Computed values

Within r²SCAN+rVV10, PbCdSnCl6 in P42nm is found to have an average volume per atom of 29.6 Å^3/atom.